AgLaO$_3$ (Pm-3m), 15 GPa
functional: r2SCAN meta-GGA
cell volume per atom: 12.4 Å³ per atom

IrNi$_3$Si$_4$ (Pm)
functional: GGA-PBEsol
cell volume per atom: 12.5 Å³ per atom

GeMg$_2$O$_6$Si (Cc), biaxial ε$_∥$ = +1.2%, (010) plane
functional: SevenNet-0 (machine-learned potential)
cell volume per atom: 11.1 Å³ per atom

Cu$_2$GeHfO$_6$ (R3), 4 GPa
functional: GGA-PBEsol
cell volume per atom: 10.2 Å³ per atom